Calculated properties

* Cd4CsAs3 (space group P4/mmm): DFT (LDA) (remark: doubtful: it includes the strain energy of another functional's geometry) heat of formation -0.20 eV atom⁻¹
* GaIn2BP3Sb (space group Amm2): DFT-HSE06 heat of formation -0.13 eV atom⁻¹
* CrMnAl (space group I4mm): RPA@r²SCAN heat of formation -0.20 eV atom⁻¹
* PtMgLiAs (space group F-43m): TM heat of formation -0.55 eV atom⁻¹
* ScAsO3 (space group R3m): SCAN heat of formation -2.61 eV atom⁻¹
* Nb4SiGe3Se4 (space group I-42m): rVV10 heat of formation -0.44 eV atom⁻¹
* ZnPdMg (space group Amm2): PET-MAD-S 1.6 (machine-learned potential) heat of formation -0.51 eV atom⁻¹
* Ti2GeSi3 (space group P4/mmm): BEEF-vdW heat of formation -0.28 eV atom⁻¹